{"formula": "a-In–Ga–Zn–O with cation ratio In:Ga:Zn = 2:1:2", "case": "O atom (bonded to 2 In and 1 Zn; 2.39 Å from the defect) at interstitial H (charge -1; as H on metal; nearest metals Zn at 1.7 Å, In at 1.8 Å, In at 2.4 Å, In at 3.1 Å and Zn at 3.6 Å)", "xc": "DFT (r2SCAN)", "remark": "not checked against measurements; a learned potential made the glass; usually not the lowest form at this charge; without the cell's charged background, about 0.2 eV higher per unit of positive charge; with the core hole its sign may differ", "initial-state O 1s binding-energy shift (relative to its element's mean in the defect-free film) [eV]": -0.75, "initial-state O 1s binding-energy shift (relative to the same atom without the defect) [eV]": -0.11}
{"formula": "low-density a-InGaZnO4 (ρ = 5.53 g/cm³)", "case": "O atom (bonded to 3 In and 1 Ga; 2.69 Å from the defect) at interstitial H (charge -1; as H on metal; nearest metals Zn at 1.6 Å, Ga at 2.0 Å, Zn at 3.0 Å, Zn at 3.1 Å and In at 3.2 Å)", "xc": "DFT (r2SCAN)", "remark": "not checked against measurements; a learned potential made the glass; usually not the lowest form at this charge; without the cell's charged background, about 0.2 eV higher per unit of positive charge; with the core hole its sign may differ", "initial-state O 1s binding-energy shift (relative to its element's mean in the defect-free film) [eV]": -0.03, "initial-state O 1s binding-energy shift (relative to the same atom without the defect) [eV]": -0.27}
{"formula": "a-In–Ga–Zn–O with cation ratio In:Ga:Zn = 10:1:1", "case": "O atom (bonded to 3 In; 3.98 Å from the defect) at an O vacancy (charge +2; the missing O was bonded to 4 In; nearest metals In at 2.1 Å, In at 2.3 Å, In at 2.7 Å, In at 2.9 Å and In at 3.2 Å)", "xc": "DFT (r2SCAN)", "remark": "not checked against measurements; a learned potential made the glass; without the cell's charged background, about 0.2 eV higher per unit of positive charge; with the core hole its sign may differ", "initial-state O 1s binding-energy shift (relative to its element's mean in the defect-free film) [eV]": -0.06, "initial-state O 1s binding-energy shift (relative to the same atom without the defect) [eV]": -0.04}
{"formula": "a-In–Ga–Zn–O with cation ratio In:Ga:Zn = 1:3:2", "case": "O atom (bonded to 1 In, 1 Ga and 1 Zn; 2.98 Å from the defect) at an O vacancy holding one H (charge -1; as H on metal; the missing O was bonded to 2 In and 1 Ga; nearest metals In at 1.4 Å, In at 1.8 Å, Ga at 2.3 Å, Zn at 3.4 Å and Zn at 3.4 Å)", "xc": "DFT (r2SCAN)", "remark": "not checked against measurements; a learned potential made the glass; metals trap two of the electrons, and in HSE06 such forms are almost never as stable as charge +1; without the cell's charged background, about 0.2 eV higher per unit of positive charge; with the core hole its sign may differ", "initial-state O 1s binding-energy shift (relative to its element's mean in the defect-free film) [eV]": -0.39, "initial-state O 1s binding-energy shift (relative to the same atom without the defect) [eV]": 0.07}
{"formula": "non-crystalline Ga2O3", "case": "O atom (bonded to 3 Ga; 2.97 Å from the defect) at interstitial H (charge -1; as a hydroxyl; nearest metals Ga at 2.3 Å, Ga at 2.5 Å, Ga at 2.6 Å, Ga at 2.9 Å and Ga at 3.2 Å)", "xc": "DFT (r2SCAN)", "remark": "not checked against measurements; a learned potential made the glass; metals trap two of the electrons, and in HSE06 such forms are almost never as stable as charge +1; includes a lasting rearrangement of the glass; without the cell's charged background, about 0.2 eV higher per unit of positive charge; with the core hole its sign may differ", "initial-state O 1s binding-energy shift (relative to its element's mean in the defect-free film) [eV]": -0.06, "initial-state O 1s binding-energy shift (relative to the same atom without the defect) [eV]": 0.30}
{"formula": "amorphous In-Zn oxide (In:Zn = 1:3)", "case": "O atom (neighbours Zn at 1.99 Å (which has 4 O), Zn at 2.01 Å (4 O), Zn at 2.03 Å (3 O), Zn at 2.04 Å (4 O); 3.33 Å from the defect) at an O vacancy holding two H (charge 0; as two H on metals; the missing O was bonded to 2 In and 2 Zn; nearest metals Zn at 1.9 Å, Zn at 2.3 Å, In at 2.4 Å, In at 2.6 Å and Zn at 2.7 Å)", "xc": "DFT (r2SCAN)", "remark": "not checked against measurements; a learned potential made the glass; includes a lasting rearrangement of the glass; with the core hole its sign may differ", "initial-state O 1s binding-energy shift (relative to its element's mean in the defect-free film) [eV]": 0.15, "initial-state O 1s binding-energy shift (relative to the same atom without the defect) [eV]": 0.37}
{"formula": "a-In–Ga–Zn–O with cation ratio In:Ga:Zn = 1:2:1", "case": "O atom (neighbours Ga at 1.81 Å (which has 4 O), Ga at 1.89 Å (5 O), Zn at 2.07 Å (5 O), Zn at 2.43 Å (5 O); 2.55 Å from the defect) at an O vacancy holding one H (charge -1; as H on metal; the missing O was bonded to 1 In, 2 Ga and 1 Zn; nearest metals Ga at 1.6 Å, In at 1.8 Å, Ga at 2.1 Å, Zn at 2.6 Å and Zn at 3.6 Å)", "xc": "DFT (r2SCAN)", "remark": "not checked against measurements; a learned potential made the glass; metals trap two of the electrons, and in HSE06 such forms are almost never as stable as charge +1; without the cell's charged background, about 0.2 eV higher per unit of positive charge; with the core hole its sign may differ", "initial-state O 1s binding-energy shift (relative to its element's mean in the defect-free film) [eV]": -0.75, "initial-state O 1s binding-energy shift (relative to the same atom without the defect) [eV]": -0.53}
{"formula": "a-In–Ga–Zn–O with cation ratio In:Ga:Zn = 3:1:2", "case": "O atom (bonded to 1 In, 1 Ga and 2 Zn; 2.78 Å from the defect) at an O vacancy (charge 0; the missing O was bonded to 1 In and 3 Zn; nearest metals In at 1.7 Å, Zn at 2.0 Å, Zn at 2.3 Å, Zn at 2.5 Å and Zn at 3.4 Å)", "xc": "DFT (r2SCAN)", "remark": "not checked against measurements; a learned potential made the glass; it may ionize in a larger cell; with the core hole its sign may differ", "initial-state O 1s binding-energy shift (relative to its element's mean in the defect-free film) [eV]": 0.14, "initial-state O 1s binding-energy shift (relative to the same atom without the defect) [eV]": 0.30}
{"formula": "a-In–Ga–Zn–O with cation ratio In:Ga:Zn = 3:1:1", "case": "O atom (bonded to 3 In and 1 Zn; 3.36 Å from the defect) at an O vacancy holding two H (charge +2; as one H on metal and a hydroxyl; the missing O was bonded to 2 In and 2 Zn; nearest metals In at 2.0 Å, Zn at 2.2 Å, In at 2.4 Å, Zn at 2.7 Å and Zn at 3.1 Å)", "xc": "DFT (r2SCAN)", "remark": "not checked against measurements; a learned potential made the glass; without the cell's charged background, about 0.2 eV higher per unit of positive charge; with the core hole its sign may differ", "initial-state O 1s binding-energy shift (relative to its element's mean in the defect-free film) [eV]": -0.12, "initial-state O 1s binding-energy shift (relative to the same atom without the defect) [eV]": 0.07}
{"formula": "amorphous In-Ga-Zn oxide (In:Ga:Zn = 4:2:3)", "case": "O atom (neighbours Ga at 1.87 Å (which has 4 O), In at 2.13 Å (4 O), In at 2.16 Å (5 O); 2.76 Å from the defect) at an O vacancy (charge 0; the missing O was bonded to 1 In, 1 Ga and 2 Zn; nearest metals Ga at 1.7 Å, Zn at 1.9 Å, Zn at 2.0 Å, In at 2.9 Å and Ga at 3.2 Å)", "xc": "DFT (r2SCAN)", "remark": "not checked against measurements; a learned potential made the glass; with the core hole its sign may differ", "initial-state O 1s binding-energy shift (relative to its element's mean in the defect-free film) [eV]": -0.08, "initial-state O 1s binding-energy shift (relative to the same atom without the defect) [eV]": 0.22}
{"formula": "a-In–Ga–Zn–O with cation ratio In:Ga:Zn = 2:1:1", "case": "O atom (bonded to 3 In and 1 Ga; 2.76 Å from the defect) at interstitial H (charge +1; as a hydroxyl; nearest metals Zn at 2.3 Å, In at 2.6 Å, In at 2.7 Å, In at 2.9 Å and In at 2.9 Å)", "xc": "DFT (r2SCAN)", "remark": "not checked against measurements; a learned potential made the glass; without the cell's charged background, about 0.2 eV higher per unit of positive charge; with the core hole its sign may differ", "initial-state O 1s binding-energy shift (relative to its element's mean in the defect-free film) [eV]": 0.34, "initial-state O 1s binding-energy shift (relative to the same atom without the defect) [eV]": -0.01}
{"formula": "a-In–Ga–Zn–O with cation ratio In:Ga:Zn = 1:1:2", "case": "O atom (of a hydroxyl; neighbours Zn at 1.98 Å (which has 5 O), Zn at 2.05 Å (4 O), In at 2.33 Å (6 O); H at 1.002 Å; 1.0 Å from the defect) at interstitial H (charge +1; as a hydroxyl; nearest metals Zn at 2.2 Å, Zn at 2.4 Å, Zn at 2.5 Å, Ga at 2.5 Å and In at 2.7 Å)", "xc": "DFT (r2SCAN)", "remark": "not checked against measurements; a learned potential made the glass; without the cell's charged background, about 0.2 eV higher per unit of positive charge; with the core hole its sign may differ", "initial-state O 1s binding-energy shift (relative to its element's mean in the defect-free film) [eV]": 0.78, "initial-state O 1s binding-energy shift (relative to the same atom without the defect) [eV]": 1.15}